Calculated properties

Q: What does r2SCAN meta-GGA give for the lacunar spinel V4GaSe8(001) surface (space group F-43m) (5.0 Å film) (remark: doubtful)?
A: The ionisation energy is 5.15 eV.

Task: estimate the N12 result for the (101) surface of scheelite-type YVO4 (space group I41/a) (9.1 Å film).
Answer: ionisation energy 5.92 eV

Task: estimate the r2SCAN meta-GGA result for a two-dimensional (2D) nanosheet of Cu2MoSe4 (space group I-42m) (3 layers).
Answer: ionisation energy 5.46 eV

Q: What does BEEF-vdW give for a (0001) film of Mg3Bi2 (about 14 Å thick, with As for the outermost Bi)?
A: The ionisation energy is 5.53 eV.

Q: What does MS1 give for the CuZnGaSe3(010) surface (space group Cm) (5.9 Å film)?
A: The ionisation energy is 5.13 eV.

Q: What does DFT (PBEsol) give for the ordered Mg0.5Cd0.5S0.5Se0.5(100) surface (space group Pmn21) (10.4 Å film)?
A: The ionisation energy is 6.07 eV.

Task: estimate the r2SCAN meta-GGA result for the Be3ZnO4(100) surface (space group I-42m) (6.0 Å film).
Answer: ionisation energy 6.79 eV

Q: What does r2SCAN meta-GGA give for the CsCuF3(101) surface (space group P4/mbm) (6.7 Å film)?
A: The ionisation energy is 6.03 eV.

Task: estimate the DFT (PBEsol) result for the (11-20) surface of Li3AcBi2 (space group P-3m1) (7.1 Å film).
Answer: ionisation energy 3.89 eV

Q: What does DFT (PBEsol) give for the (110) surface of MgHN (space group Ama2) (7.0 Å film)?
A: The ionisation energy is 4.53 eV.

Task: estimate the HISS+SOC result for the (100) surface of AgIn2AsSe2 (space group I-4m2) (6.4 Å film) (remark: doubtful: the run may have ended in a false, metastable or unconverged electronic or spin state).
Answer: ionisation energy 4.85 eV

Q: What does HSE06 hybrid DFT give for the PuOF(100) surface (space group P4/nmm) (9.8 Å film)?
A: The ionisation energy is 3.12 eV.